Computed values

Formula & Method & Remark & Result \\
\hline
elementary step MoO2(CH3)Br* + H* → MoO2Br* + CH4* on Mo(111) & harmonic transition-state theory on optB88-vdW//rev-vdW-DF2 & the same calculation in rev-vdW-DF2 missed its lab check on barriers & log10 of the forward rate coefficient in s⁻¹ per surface site at 200 °C, for unit coverages of the reactants 4.1; log10 of the forward rate coefficient in s⁻¹ per surface site at 300 °C, for unit coverages of the reactants 5.8; log10 of the forward rate coefficient in s⁻¹ per surface site at 400 °C, for unit coverages of the reactants 7.0; log₁₀(k_−1/s⁻¹), reverse step, per site with θ = 1 for each reacting adsorbate, T = 300 °C 4.3 \\
CCCC_ad → 2 C2_ad on Ru(10-15) & harmonic transition-state theory on optB88-vdW//rev-vdW-DF2 & the same calculation in rev-vdW-DF2 missed its lab check on barriers & log10 of the forward rate coefficient in s⁻¹ at 200 °C 8.2; log10 of the forward rate coefficient in s⁻¹ at 300 °C 9.2; log10 of the forward rate coefficient in s⁻¹ at 400 °C 9.8; log₁₀(k_−1/s⁻¹), reverse step, per site with θ = 1 for each reacting adsorbate, T = 300 °C -1.8 \\